Calculated properties

Ti6NiPt (Pm-3, #200), 1:1 superlattice by PET-OMat-S (machine-learned potential) → ΔE_f -0.4 eV per atom
Zr2Ir3Ni3 (Pmmm, #47) by DFT-PBEsol → ΔE_f -0.6 eV per atom
MoWPt4Pd4 (P2/m), 1 + 1 superlattice by DFT-PBEsol → ΔE_f -0.2 eV per atom
Ag2AsPSe2 (Pmn21, #31), 2:2 superlattice by DFT-HSE06 (remark: doubtful: it includes the strain energy of another functional's geometry) → ΔE_f -0.1 eV per atom
ZnCdAs4 (F222), 1 + 1 superlattice by DFT-PBEsol → ΔE_f -0.1 eV per atom
Cd4Ag (I4/m) by DFT-PBEsol → ΔE_f 0.0 eV per atom
ordered Cd0.5Hg0.5As2 (F222, #22) by DFT-r2SCAN → ΔE_f -0.1 eV per atom
MnFeNi4GaSi (P4/mmm, #123), 3:3 superlattice by MACE-MPA-0 (machine-learned potential) → ΔE_f -0.3 eV per atom
CaLaTeSe (P4mm, #99), 2:2 superlattice by DFT-HSE06 → ΔE_f -1.9 eV per atom
In2AlPBi2 (I-4m2, #119) by r²SCAN+D4 (remark: doubtful: it includes the strain energy of another functional's geometry) → ΔE_f -0.1 eV per atom
Ru3AsP (P3m1, #156), 3:3 superlattice by DFT (LDA) → ΔE_f -0.3 eV per atom
SrFeO2 (Cmcm, #63) by DFT-PBEsol (remark: doubtful) → ΔE_f -1.9 eV per atom